Computed values

Compound & Space group & System & Theory & Remark & Isotropic hyperfine coupling constant of ¹⁷⁷Hf [MHz] & b(¹⁷⁷Hf) in A∥ = a + 2b [MHz] \\
\hline
m-hafnia & - & vacancy–La complex (V_O–La_Hf), charge 0, spin 1/2, on the O site with 3 Hf at a mean 2.08 Å, about C1 symmetry, nucleus: Hf with 6 O at 2.01 to 2.24 Å, 3.57 Å from the atom with the most spin & DFT-HSE06 & hardly checked against measurements for such a metal; the orbital term is left out, and may be large; the isotropic part lacks core polarization & 110 & 12.8 \\
HfZrO4 & Pc & F on O's site next to a vacancy of O, polar orthorhombic phase, Hf and Zr in alternate (001) planes, charge 0, spin 1/2, on the O site with 2 Hf and 1 Zr at a mean 2.11 Å and the O site with 2 Hf and 2 Zr at a mean 2.19 Å, about C1 symmetry, nucleus: Hf with 5 O at 2.09 to 2.22 Å and 1 F at 2.19 Å, 3.21 Å from the atom with the most spin & DD-PBE0 on HSE06 geometries & hardly checked against measurements for such a metal; the orbital term is left out, and may be large; the isotropic part lacks core polarization & -20.0 & 5.54 \\
hafnium silicate & I4_1/amd, #141 & P incorporated on the Si sublattice, charge 0, spin 1/2, about C2 symmetry, nucleus: Hf with 8 O at 2.11 to 2.27 Å, 3.5 Å from the atom with the most spin, mean of 2 alike & r2SCAN on HSE06 geometries & this charge is never the stable one; the isotropic part lacks core polarization & -8.14 & 0.32 \\
α-quartz silica & P3_221, #154 & vacancy–Hf complex (V_O–Hf_Si), charge +1, spin 1/2, about C1 symmetry, nucleus: Hf with 3 O at 1.88 Å, part of the defect, 3.02 Å from the atom with the most spin & DFT-HSE06 & this charge is never the stable one; the isotropic part lacks core polarization & 381 & 25.8 \\